First-principles data

O6Si2Sn in No. 5 by MACE-MPA-0 (machine-learned potential) → energy of mixing ΔE_mix (reference states: SiO2 and SnO2, both in space group P3221) 5.024 meV per atom